DFT results

We ran PET-MAD-S 1.6 (machine-learned potential) on defect chalcopyrite ZnGa2S4 (I-4, no. 82) and found that its V/N is 21.0 Å^3/atom.